First-principles data

Formula, Symmetry, Functional, Remark, Highest zone-center phonon frequency [cm-1]
MoNi8, I4/mmm, PBEsol, without LO-TO splitting, 293
MgRuAs, P-62m, PET-MAD-S 1.6 (machine-learned potential), without LO-TO splitting, 299
Mg5Ni, P4/mmm, PET-OMat-S (machine-learned potential), without LO-TO splitting, 277
Sr3Rh4Zn2, C2/m, PBEsol, without LO-TO splitting, 257
Mg6AuGa, I4/mmm, PET-MAD-S 1.6 (machine-learned potential), without LO-TO splitting, 252
TiVFeCo, F-43m, PBEsol, without LO-TO splitting, 287
MnCo3Al4, P4/mmm, PBEsol, without LO-TO splitting, 411
PbCd2Se3, C2/c, MACE-MPA-0 (machine-learned potential), without LO-TO splitting, 143
Sr2PdIn2Sn4, I4/mmm, SevenNet-l3i5 (machine-learned potential), without LO-TO splitting, 185
In3Ga3S2Te4, Cm, PET-MAD-S 1.6+D3(BJ) (machine-learned potential), without LO-TO splitting, 327
La2Pd6P, R-3m, PBEsol, without LO-TO splitting, 353
Ra2PdO3, Immm, PBEsol, without LO-TO splitting, 479